* Y4ZrN5 in I4/m, #87: DFT (PBEsol) DOS near EF (about ±0.2 eV) 0.143 states/eV per atom